Ba₆Y₂PtRu₃O₁₈ (space group P3m1) was studied in DFT-r2SCAN, where its effective hole mass parallel to the ab plane equals 6.4 m0.
Within r2SCAN+rVV10, La₂MgS₄ (space group Pnma) is found to have a hole effective mass along b of 1.6 m0, an effective mass of holes in the a direction of 2.6 m0 and a c-axis hole mass mh,c of 5.9 m0.
Within r2SCAN+rVV10, Cs₂Na₂TiTe₄ (space group C222) is found to have a hole effective mass along b of 0.72 m0, an effective mass of holes in the a direction of 1.1 m0 and a c-axis hole mass mh,c of 1.2 m0.
Ca₄DyO(BO₃)₃ (space group Cm) was studied in DFT-r2SCAN, where its hole effective mass along b equals 2.5 m0, its effective hole mass 16° away from the [101] direction equals 3.0 m0 and its effective hole mass 28° away from the [101̄] direction equals 21 m0.
Cs₄PrAc₃O₈ (space group R3̄m) was studied in DFT-r2SCAN, where its effective hole mass parallel to the ab plane equals 1.3 m0 and its c-axis hole mass mh,c equals 2.0 m0.
Within DFT-r2SCAN, Sr₄F₉ (space group I4/mmm) is found to have an effective hole mass parallel to the ab plane of 14 m0 and a c-axis hole mass mh,c of 1.5 m0.
Al₂S₃ (aluminium sulfide) (space group Fddd) was studied in DFT-r2SCAN, where its effective mass of holes in the a direction equals 0.55 m0, its hole effective mass along b equals 1.4 m0 and its c-axis hole mass mh,c equals 1.7 m0.
Within r2SCAN+rVV10, OsC₃O₃Cl₂ (space group C2/m) is found to have an effective mass of holes in the a direction of 2.8 m0 and a hole effective mass along b of 12 m0.
KNaHgS₂ (space group Cmme) was studied in r2SCAN+rVV10, where its hole effective mass along b equals 0.88 m0, its c-axis hole mass mh,c equals 2.7 m0 and its effective mass of holes in the a direction equals 6.1 m0.
CoTa₂F₁₂ (space group P1̄) was studied in r2SCAN+U+rVV10, where its effective hole mass 9° away from the [11̄0] direction equals 8.8 m0.
FrCmS₂ (space group R3̄m) was studied in r2SCAN+rVV10, where its effective hole mass parallel to the ab plane equals 1.0 m0 and its c-axis hole mass mh,c equals 9.7 m0.
Within DFT-r2SCAN, CaP (calcium monophosphide) (space group P6̄m2) is found to have an effective hole mass parallel to the ab plane of 0.70 m0 and a c-axis hole mass mh,c of 0.45 m0.
Within r2SCAN+rVV10, C₂₂H₁₈O₈Zn (space group C2) is found to have a hole effective mass along b of 1.4 m0.
Within DFT-r2SCAN, Nb₂Co₂GaSb (space group I4̄2d) is found to have an effective hole mass parallel to the ab plane of 0.54 m0 and a c-axis hole mass mh,c of 1.5 m0.
Within DFT-r2SCAN, Na₂Ti(PO₄)₂ (space group P3̄) is found to have an effective hole mass parallel to the ab plane of 7.7 m0 and a c-axis hole mass mh,c of 4.7 m0.
Within r2SCAN+U, Na₂NiVF₇ (space group Imma) is found to have a c-axis hole mass mh,c of 42 m0 and an effective mass of holes in the a direction of 42 m0.
MgAl₂GeO₆ (space group C2/c) was studied in DFT-r2SCAN, where its effective mass of holes in the a direction equals 1.6 m0, its out-of-plane hole effective mass (⊥ ab) equals 3.3 m0 and its hole effective mass along b equals 23 m0.
Within r2SCAN+rVV10, PbEuI4 (space group C2/m) is found to have a hole effective mass along b of 10 m0.
LaScS₃ (space group Pnma) was studied in DFT-r2SCAN, where its hole effective mass along b equals 0.30 m0, its effective mass of holes in the a direction equals 1.1 m0 and its c-axis hole mass mh,c equals 1.2 m0.
Within r2SCAN+rVV10, C₁₀H₁₁ClN₂O₂S (space group P1̄) is found to have an effective mass of holes in the a direction of 3.0 m0 and a hole effective mass at 9° from the normal to the ab plane of 46 m0.
Within r2SCAN+U, Bi3Mn2Sb3O14 (space group R-3m) is found to have an effective hole mass parallel to the ab plane of 3.0 m0 and a c-axis hole mass mh,c of 3.1 m0.
La₂H₄S (space group R3̄m) was studied in DFT-r2SCAN, where its effective hole mass parallel to the ab plane equals 0.31 m0 and its c-axis hole mass mh,c equals 5.5 m0.
Within r2SCAN+rVV10, C₁₅H₈F₅NO₃ (space group P2₁) is found to have an effective mass of holes at 2° to the a-axis of 5.0 m0 and a hole effective mass at 2° from the normal to the ab plane of 45 m0.
Cs3TlO3 (space group C2/m) was studied in r2SCAN+rVV10, where its effective mass of holes at 3° to the a-axis equals 3.8 m0, its hole effective mass at 3° from the normal to the ab plane equals 6.4 m0 and its hole effective mass along b equals 8.2 m0.
alpha-gallium orthophosphate was studied in DFT-r2SCAN, where its effective hole mass parallel to the ab plane equals 17 m0 and its c-axis hole mass mh,c equals 9.7 m0.
Within DFT-r2SCAN, GdAg₂InO₄ (space group P3̄m1) is found to have an effective hole mass parallel to the ab plane of 1.4 m0 and a c-axis hole mass mh,c of 2.7 m0.
Within r2SCAN+U, Li₂Fe₂SiO₆ (space group C222) is found to have a hole effective mass along b of 2.2 m0, an effective mass of holes in the a direction of 4.2 m0 and a c-axis hole mass mh,c of 5.2 m0.
Within DFT-r2SCAN, Cs₂Na₂B₁₀O₁₇ (space group C2/c) is found to have a hole mass 2° off the c-axis of 2.8 m0, a hole effective mass along b of 8.1 m0 and a m* of holes at 2° from the normal to (100) of 15 m0.
PbTa₄O₁₁ (space group R32) was studied in DFT-r2SCAN, where its effective hole mass parallel to the ab plane equals 5.4 m0 and its c-axis hole mass mh,c equals 4.0 m0.
Within r2SCAN+rVV10, C₁₅H₁₂BrNO (space group P2₁) is found to have an effective mass of holes in the a direction of 2.0 m0 and a hole effective mass along b of 2.3 m0.
Within r2SCAN+U, Ra₂Mn(OH)₆ (space group P2₁/c) is found to have a hole effective mass along b of 9.5 m0, a hole effective mass at 8° from the normal to the ab plane of 38 m0 and an effective mass of holes at 8° to the a-axis of 47 m0.
Ag2B4O7 (space group P-1) was studied in DFT-r2SCAN, where its effective mass of holes at 27° to the a-axis equals 23 m0.